First-principles data

r²SCAN on HSE06 geometries gives Ti on Hf's site next to a vacancy of O in HfSiO4 (I41/amd) (charge +1, spin 1/2, about Cs symmetry, nucleus: O with 1 Si at 1.62 Å, 1 Hf at 2.09 Å and 1 Ti at 2.16 Å, 2.16 Å from the atom with the most spin, mean of 2 alike) a net unpaired spin inside the atomic Voronoi polyhedron of 0.007 electrons.